{"compound": "cubic Ag3Li4NaS4", "space_group": "P-43m, cubic", "system": "(001)-plane biaxial strain: +2%", "method": "LDA", "volume per atom [Å³ per atom]": 17.5}
{"compound": "monoclinic NaSb2Se4Tl", "space_group": "C2/m, monoclinic", "method": "PBE", "volume per atom [Å³ per atom]": 28.4}